Simulation summary

r2SCAN+rVV10 gives the reaction O-MoCl4* + AlHMe2 → O-MoHCl3* + AlMe2Cl (ligand swap with a co-reactant; following O-H* + MoCl5 → O-MoCl4* + HCl; the grafted Mo is bonded to one O of the surface) on hydroxylated α-cristobalite SiO2(101) with 4.9 single silanols per nm² (cell cross-section 1.63 nm² parallel to the surface) a zero-point correction to the activation barrier (from the adsorbed state) of 0.00 eV, a zero-point correction to the transition-state energy (relative to the separated reactants) of 0.11 eV, a zero-point correction to the adsorption energy before reaction of 0.11 eV and a zero-point correction to the reaction energy (from the separated reactants to the separated products) of 0.05 eV.
transition-state theory on optB88-vdW//r2SCAN+rVV10 predicts that HfCl4 adsorbed on a full inhibitor layer of butanethiol (bound by BuSH + OH* → C4H9S* + H2O; 3.3 per nm²), less one molecule per cell, on amorphous HfO2 with 6.7×10¹⁴ OH/cm² (A = 1.19 nm², P = 10 Pa) (remark: not checked against measurements; one patch of a glass that a learned potential made; with estimated vibrations) has a log10 of the equilibrium fractional coverage by the intact molecule, ignoring reactions (250 °C) of 0.0.
DFT-r2SCAN gives B substituted at the Ta position in non-crystalline Ta2N (sample mean, one value per site) (remark: not checked against measurements; a learned potential made the glass) a substitution energy (against bulk B and bulk Ta) of 1.22 eV.
B2GP-PLYP-D3(BJ)//ωB97X-D3(BJ) predicts that the gas-phase dissociation SnH2(NHMe2) → SnH2 + HNMe2 (remark: not checked against measurements) has a bond dissociation energy at 0 K of 1.09 eV.
rev-vdW-DF2 gives dissociation of adsorbed NCCN into 2 adsorbed CN on Mo(110) (remark: this method missed its lab check) an activation barrier from the adsorbed reactant of 0.42 eV.
CCSD(T)//ωB97X-D3(BJ) predicts that the gas-phase dissociation CrO2(NH2)2 → CrO2(NH2) + NH2 (remark: not checked against measurements; some of this molecule's thresholds have a large triples correction; a structure keeps a stray imaginary mode; spin-contaminated) has a bond dissociation energy at 0 K of 3.00 eV.
r2SCAN-D4/SMD//B3LYP-D4 predicts that Si-N bond breaking by acid hydrolysis (H3O⁺ in water, Si3N4 cluster model Si(NH2)(OH)2-N(SiH3)2) (3 extra explicit H2O, [etchant] = 1 M, associative pathway) (remark: this method missed its lab check; the change with temperature is unreliable; ωB97M-V's Si-N barriers are far below those from measured etch rates) has a log10 of the Eyring rate per bond in s⁻¹ (80 °C, 1 mol/L of etchant) of 8.4 and a log10 of the Eyring rate per bond in s⁻¹ (160 °C, 1 mol/L of etchant) of 7.1.
r2SCAN+rVV10 predicts that tricarbonyl(trimethylenemethane)ruthenium adsorbed on a full inhibitor layer of HCOOH (bound by HCOOH + NH2* → CHO2* + NH3; 4.3 per nm²), less one molecule per cell, on amorphous Si3N4 with 4.3 NH2 and 4.3 NH per nm² (1.16 nm² cell) (remark: not checked against measurements; one patch of a glass that a learned potential made; the slab has a lower form) has a molecular adsorption energy (negative if bound) of -0.66 eV.
LAK on r2SCAN geometries predicts that an In atom (bonded to 6 O at 2.10 to 2.51 Å) in non-crystalline In-Ga oxide of metal composition In:Ga = 3:1 (defect-free, melt-quenched sample 4) (remark: such values missed their lab check, which had only other elements; a learned potential made the glass; the sign means little, as η is near 1) has a quadrupole coupling C_Q of ¹¹⁵In of -162 MHz.
DFT-r2SCAN predicts that Li2La2Ge3 (Cmcm) (structure optimized with r2SCAN, axes chosen so that b > c > a) has a mean Fermi velocity of 4.17 ×10⁵ m/s.
PBE0-D3(BJ)//ωB97X-D3(BJ) gives the gas-phase ion-pair formation e⁻ + Zn(nBu) → Zn⁺ + nBu⁻ + e⁻ (remark: not checked against measurements) a thermochemical threshold energy at 0 K of 9.95 eV.
rev-vdW-DF2 predicts that the band of the symmetric C-H stretch of CH3 bonded to Si (3 modes per cell) at the reacting site after the step C-H* + SiMe3(NMe2) → C-SiMe3* + HNMe2 on diamond (111) slab with every top-layer C capped by a single H (cell covering 0.9 square nanometres) (remark: not checked against measurements; the product may have lower forms) has an infrared intensity (per cell, field normal to the surface) of 16 km/mol.
r2SCAN with HSE06 band edges predicts that a silver atom occupying an indium lattice site (Ag_In) in InAl7N8 (Cm) (ordered phase of the alloy) has a highest stable charge of 1 e and a lowest stable charge of -2 e.
r2SCAN+rVV10 on rescaled r2SCAN geometries predicts that a neutral vacancy on the nitrogen sublattice (V_N) in TiN (titanium mononitride) (Fm-3m) (μ_N taken from the elemental phase) (remark: not checked against measurements) has a defect formation energy of 3.2 eV.
HSE06 + Boltzmann transport with a constant mean free path gives LuPb3 (Pm-3m) (r2SCAN structure) (remark: not checked against measurements) a transverse orbital magnetoresistance Δρ/ρ (averaged over three axes, with field times mean free path at 100 T nm) of 2.9 %, a transverse orbital magnetoresistance Δρ/ρ (averaged over three axes, with field times mean free path at 1000 T nm) of 54 %, a longitudinal orbital magnetoresistance Δρ/ρ (averaged over three axes, with field times mean free path at 100 T nm) of 2.1 % and a longitudinal orbital magnetoresistance Δρ/ρ (averaged over three axes, with field times mean free path at 1000 T nm) of 29 %.
optB88-vdW//r2SCAN+rVV10 predicts that MoO2Cl2 adsorbed on a full inhibitor layer of butanoic acid (bound by nPrCOOH + OH* → C4H7O2* + H2O; 4.5 per nm²) on amorphous Al2O3 with 7.2×10¹⁴ OH/cm² (cell footprint 1.11 nm²) (remark: not checked against measurements; one patch of a glass that a learned potential made; the slab has a lower form) has a molecular adsorption energy (negative if bound) of -0.60 eV.
ωB97X-D3(BJ) predicts that gaseous SiF3(O2CH)⁺ (doublet, cation of: trifluoro(formato)silane) has a highest Hirshfeld spin population on one F atom of 0.01 and a Hirshfeld spin population on the formato ligand of 0.98.
ωB97M-V//r2SCAN+rVV10 gives OH adsorbed on GaN(0001), with NH2 on three in four of the top Ga atoms and NH3 on the rest (coverage 0.95 per nm², reacted: OH2 (with H from the surface, unbound)) (remark: not checked against measurements; the slab has an unscreened polarization field; other products may be lower) a reactive adsorption energy from the gas (negative if exothermic) of -0.95 eV.
r2SCAN+rVV10 gives Hf0.5Zr0.5O2 with the monoclinic P21/c structure, Mg acceptors on 3.12% of the cation sublattice, O-site vacancies (1.56%) providing charge compensation (epitaxially strained to the (001) plane of the polar phase at +2% biaxial strain, in its own lowest-energy orientation, single Zr16Hf15MgO63 SQS) a density of 7.714 g/cm³ and an effective polar phonon frequency of 347 cm-1.
DFT (LDA) predicts that Mg-W co-doped wurtzite AlN with 25% Mg and 8.33% W on the cation sites (zero stress, single Al32Mg12W4N48 SQS, monodomain state) (remark: not checked against measurements; the gap is narrow, which makes responses unsure) has an elastic constant C11 of 295 GPa, an elastic constant C12 of 126 GPa, an elastic constant C13 of 110 GPa, an elastic constant C33 of 232 GPa and an elastic constant C44 of 88 GPa.
r2SCAN-D4//ωB97X-D3(BJ) predicts that the gas-phase dissociation BCl2(NH3) → BCl2 + NH3 (remark: not checked against measurements) has a bond dissociation energy at 0 K of 1.10 eV.
DFT-PBEsol predicts that the band of the wag of CH2 bonded to C and N (mixed with the umbrella of CH3 bonded to C; one mode per cell) at the reacting site after the step Si-H* + Hf(NEtMe)4 → Si-NEtMe* + HfH(NEtMe)3 on hydrogen-terminated silicon (100)-(2×1) with one hydrogen atom at each end of every dimer (cell covering 1.2 square nanometres) (remark: not checked against measurements; the product may have lower forms) has an infrared intensity (per cell, field normal to the surface) of 1.5 km/mol.
r2SCAN+rVV10 + harmonic transition-state theory on rescaled r2SCAN geometries and vibrations predicts that interstitial hydrogen (H_i) diffusion in Hf (hafnium) (P6_3/mmc) (over-barrier hopping only, D_min direction, D nearly independent of direction) (remark: the same calculation in r2SCAN missed its lab check on activation energies) has a log10 of the diffusivity in m²/s (100 °C) of -13.0, a log10 of the diffusivity in m²/s (400 °C) of -10.0, a log10 of the diffusivity in m²/s (800 °C) of -8.6, an activation energy of diffusion (Arrhenius slope at 400 °C) of 0.49 eV and a log10 of the diffusion prefactor D0 in m²/s (400 °C) of -6.3.
transition-state theory on rev-vdW-DF2//r2SCAN+rVV10 predicts that the reaction O-H* + Ru(cymene)(chd) → O-Ru(chd)(cymene·H)* (Ru(cymene)(chd) = (1,3-cyclohexadiene)(p-cymene)ruthenium) on amorphous TiO2 with 4.1×10¹⁴ OH/cm² (A = 1.46 nm², P = 10 Pa) (remark: this method missed its lab check on sticking probabilities; a lower path may exist; one patch of a glass that a learned potential made; the product can fall back, so it assumes a further step that takes 1 s; with estimated vibrations) has a log10 of the net rate per site in s⁻¹, ignoring competing reactions (150 °C) of -8.7, a log10 of the net rate per site in s⁻¹, ignoring competing reactions (250 °C) of -10.2, a log10 of the net rate per site in s⁻¹, ignoring competing reactions (350 °C) of -11.1 and a log10 of the net rate per site in s⁻¹, ignoring competing reactions (450 °C) of -11.8.
ωB97M-V/C-PCM//B3LYP-D4 predicts that F⁻-induced Si–N bond scission in the SiCN model cluster Si(NH2)3-N(CH3)2 in water (3 extra explicit H2O, [etchant] = 1 M, associative pathway) (remark: this method missed its lab check; in ωB97M-V/SMD it lies below a neighboring minimum, so is no barrier from that side) has a Gibbs energy of the second transition state relative to the separated reactants (H transfer, 25 °C) of 58.7 kJ/mol.
transition-state theory on RPBE with r2SCAN+rVV10's prefactor predicts that Ru/Nb(2 ML)/W(110) (single adatom, pseudomorphic film) (remark: not checked against measurements; the added element's arrangement is assumed) has a rate per path of hopping in the easiest direction (25 °C) of 360000 s⁻¹, a rate per path of hopping in the easiest direction (100 °C) of 7.5e+06 s⁻¹, a rate per path of hopping in the easiest direction (250 °C) of 2.4e+08 s⁻¹ and a rate per path of hopping in the easiest direction (400 °C) of 1.7e+09 s⁻¹.
HSE06 on r2SCAN+rVV10 geometries gives Sc-doped antipolar orthorhombic Pbca ZrO2 with 6.25% Sc on the cation sites and 1.56% charge-compensating O vacancies on the O sites (epitaxially strained to the (111) plane of the polar phase at +2% biaxial strain, in its own lowest-energy orientation, single Zr30Sc2O63 SQS) (remark: not checked against measurements) an energy relative to the polar Pca21 film of 6.0 meV per formula unit.
DFT-r2SCAN predicts that a Ga atom (bonded to 5 O at 1.84 to 2.13 Å) in amorphous In-Ga-Zn-O (In:Ga:Zn = 2:2:1) (defect-free, melt-quenched sample 5) (remark: such values missed their lab check; a learned potential made the glass) has a quadrupole coupling C_Q of ⁷¹Ga of 8.1 MHz and a field-gradient asymmetry η of 0.62.
optB88-vdW//rev-vdW-DF2 predicts that the reaction Co(CH3NC(CH3)NCH2)* → Co* + CH3NC(CH3)NCH2* on Co(0001) (remark: the same calculation in rev-vdW-DF2 missed its lab check) has an activation barrier from the adsorbed reactant of 0.51 eV.
ωB97X-D3(BJ) predicts that gaseous BMe2(NMe2)⁺ (doublet, cation of: (dimethylamino)dimethylborane) has a zero-point energy of 4.321 eV.
rev-vdW-DF2 gives one gold atom on an unsupported 1H-TaS2 monolayer with a pair of sulfur vacancies stacked directly above one another in the two faces (remark: the same calculation in r2SCAN+rVV10 missed its lab check) a binding energy (at its deepest site, against the free atom, positive if bound) of 4.06 eV, an energy relative to the free atom (at the transition state for passing through) of -2.93 eV, an energy relative to bulk Au (at its deepest site) of -0.69 eV, an energy relative to bulk Au (at the transition state for passing through) of 0.44 eV, an energy relative to an adatom on the pristine sheet (at its deepest site) of -2.29 eV and an energy relative to an adatom on the pristine sheet (at the transition state for passing through) of -1.16 eV.
PBE0-D3(BJ)/SMD//B3LYP-D4 with no outer waters predicts that the aqueous conversion of [ScCl(OH)(H2O)4]⁺ (octahedral, singlet) to [ScCl(OH)(H2O)5]⁺ (pentagonal bipyramidal, singlet) (stoichiometry completed with H₂O(l)) (remark: not checked against measurements) has a standard Gibbs energy change at 25 °C of 21.6 kJ/mol.